DFT results

Calculations on an O atom (bonded to 1 In, 1 Ga and 1 Zn at 1.80 to 2.12 Å) in amorphous InGaZnO₄ quenched at 270 K/ps (defect-free, quenched sample 2) with LAK on r²SCAN geometries (remark: such values missed their lab check; a learned potential made the glass) yield an oxygen-17 quadrupolar coupling C_Q of 4.51 MHz.